First-principles data

Ti3Pt3Ge2Si in I-4m2 by LDA (VWN) (remark: doubtful) => electron band mass 0.52 mₑ
Lu2Mn3NiSi4 in C222 by v2-sregTM => total magnetic moment per atom 0.46 μ_B/atom
bismuthinite (bismuth sulfide) in Pnma, +2.4% shear strain between [010] and [100] by HSE06+D3 => calculated direct gap Eg,dir 2.133 eV, strain-induced change in total energy 0.208 meV/atom, shear stress 0.093 GPa; vs experimental value: Bi2S3 (Pnma): smallest direct gap 1.7 eV (electrodeposited film)
MgCdSeS in Pmm2 by hybrid DFT (HSE06) => calculated direct gap Eg,dir 1.934 eV
TiAs (titanium arsenide) in P4/nmm by DFT (PBEsol) (remark: without LO-TO splitting) => highest optical phonon frequency at Γ 282 cm-1
Ge₅Si₂C in Cmm2 by DFT (r2SCAN) (remark: without LO-TO splitting) => highest optical phonon frequency at Γ 581 cm-1
HfMoSi in P-62m by DFT (r2SCAN) => formation enthalpy -0.66 eV/atom
TiCu₃ in Pm-3m by DFT (PBEsol) => DOS within ~0.2 eV of EF 1.474 states/eV per atom, average electron speed at the Fermi level 2.251 10⁵ m/s, spin polarization near EF 23.79 %, largest local spin magnetic moment μ_spin 0.526 μB, free-carrier plasma energy averaged over all directions 4.758 eV, direction-averaged ρλ 6.675 10⁻¹⁶ Ω m²
Mg₂CdZnO₄ in P-42m by r²SCAN+D3(BJ)-ATM => formation enthalpy -2.12 eV/atom
YGa₃O₆ in R3 by BLYP (remark: doubtful: it includes the strain energy of another functional's geometry) => ΔH_mix relative to Ga₂O₃ (R-3c) and Y₂O₃ (R-3c) 49.15 meV/atom
Cl (chlorine) in I4/m by HSE06+D3 (remark: doubtful: two programs disagree under rVV10) => lowest optical phonon frequency at Γ (imaginary shown as negative) -37.71 cm-1
Zr₂N₂S in I4/mmm by DFT (r2SCAN) => calculated direct gap Eg,dir 1.555 eV